Calculated properties

Compound & Symmetry & System & Method & Remark & Result & experimental value \\
\hline
NbMoRuC & P-6m2 & (11-20) surface plane, 7.5 Å thick & GGA-PBEsol & - & surface energy 2.90 J/m² & - \\
MgCdTe2 & Pmn2_1 & - & r²SCAN & - & volume 34.5 Å³ per atom & - \\
ilmenite-type zinc metagermanate & - & Pb_Zn center, substitution level 1/8 & GW (G0W0@r2SCAN) & - & computed widest gap near the Fermi level 3.359 eV; computed gap between filled and empty levels 3.359 eV & - \\
Zr2TaGe2 & P4/mbm & (100) surface plane, 10.4 Å thick & r²SCAN & - & mean distance to the nearest neighbour 2.679 Å; distance between the film's outermost nuclei 9.116 Å; shortest distance between two atoms 2.588 Å & - \\
Mo4C3Si & Pmm2 & - & vdW-DF3-opt1 & - & density of states within about 0.4 eV of the Fermi level 0.372 states/eV per atom & - \\
NbWMo2 & Immm & (100) surface, 11.1 Å film & GGA-PBEsol & - & density of states within about 0.2 eV of the Fermi level 0.958 states/eV per atom & - \\
LaGe2NbO8 & I-4 & V_Ge× center (site 2 of 2), 60 atoms/cell & r²SCAN & - & net spin moment of the cell 4 μB; largest spin moment on one atom 0.513 μB & - \\
SnPt3S4Se4 & Cm & - & TASK & - & electron effective mass 0.43 electron masses & - \\
MnCo2 & Cmcm & - & MEAM (force field) & without LO-TO splitting & highest zone-center phonon 262 cm⁻¹ & - \\
PtPd4InGe & P4/mmm & - & r2SCAN+rVV10 & - & density of states within about 0.4 eV of the Fermi level 0.436 states/eV per atom & - \\
Ga2Ge2O7 & P2_1/c & - & r2SCAN+D3(BJ)-ATM & - & electron effective mass 0.31 electron masses & - \\
CdZn2Se3 & I-4m2 & V_Cd× center, 30 atoms/cell & r²SCAN & - & mean outward shift of the defect site's first shell of neighbours -0.205 Å; largest shift of a host atom 0.227 Å & - \\
La3AuAl3Si2 & P-62m & (10-10) surface, 6.2 Å film & MACE-MPA-0 (machine-learned potential) & - & surface energy 0.93 J/m² & - \\
Ni3B (trinickel boride) & I-4 & - & HSE & doubtful: it includes the strain energy of another functional's geometry & formation energy -0.09 eV per atom & Ni3B (orthorhombic, Pnma): formation enthalpy -88.9 kJ/mol (298 K) \\
RhPt3Pd3 & R-3 & (10-11) surface plane, 11.4 Å thick & HSE & - & work function 5.39 eV & - \\
Ni2Fe2Pd3 & Cm & - & GGA-PBEsol & - & lattice constant a 4.568 Å; lattice constant b 2.638 Å; lattice constant c 14.84 Å; density 10.24 g/cm³; mean distance to the nearest neighbour 2.542 Å; mean distance from Pd to its 12 nearest neighbours 2.662 Å & - \\
CuCoCl3I & P1 & - & DFT-LDA & - & density of states within about 0.4 eV of the Fermi level 0.796 states/eV per atom; spin polarisation near the Fermi level -30.84 %; largest spin moment on one atom 2.417 μB & - \\
LaRhNiSnAs & P4/nmm & neutral B interstitial, 30-atom cell, from the pure elements & PET-MAD-S 1.6 (machine-learned potential) & - & formation energy 1.05 eV & - \\
Sn (elemental tin) & P6_3/mmc & - & r2SCAN+D3(BJ) & - & computed band gap 0.00 eV & Sn (α (gray tin)): band gap 0.0 eV \\
Ir2Co4Pt & Imm2 & - & DFT-LDA & doubtful: it includes the strain energy of another functional's geometry & formation energy 0.01 eV per atom & - \\
RhZn2Al6 & P-62m & (10-10) surface, 18.4 Å film & GGA-PBEsol & - & work function 4.54 eV & - \\
ScPdCu2Ni2 & Imm2 & - & DFT-LDA & doubtful: it includes the strain energy of another functional's geometry & formation energy -0.38 eV per atom & - \\
Na2Li2NpO5 & Cm & - & HISS & doubtful & electron effective mass 8.81 electron masses & - \\
InBi (indium monobismuthide) & I4/m & V_Bi× center, 24 atoms/cell & HSE & - & density of states within about 0.4 eV of the Fermi level 0.456 states/eV per atom & - \\
In3Te4 & P-43m & Sn_In center, substitution level 1/12 & r2SCAN+rVV10+SOC & - & density of states within about 0.4 eV of the Fermi level 0.396 states/eV per atom & - \\
Ru5Si3 & Pbam & Ge substituting for Si (8-fold site), 1 in 12 & HSE & - & density of states within about 0.4 eV of the Fermi level 0.439 states/eV per atom & - \\
Cu2SnCl6 & R-3 & sheet, 2 layers & HSEsol & - & ionization energy 7.04 eV & - \\
Ba6ZrO8 & I4/mmm & - & HSE & - & computed widest gap near the Fermi level 4.029 eV; computed gap between filled and empty levels 4.029 eV & - \\
CsO3Br & R3m & (11-20) surface, 9.7 Å film & GGA-PBEsol & - & electron affinity 2.42 eV & - \\
PdRuF6 & R-3 & (10-10) surface plane, 5.8 Å thick & r²SCAN & - & electron affinity 7.00 eV & - \\
Ca2Ag3In2 & C2/m & (100) surface plane, 15.3 Å thick & rMS-RPBEl & - & work function 3.16 eV & - \\
wolframite-type scandium orthotantalate & P2/c & - & vdW-DF-cx & - & computed band gap 4.14 eV & - \\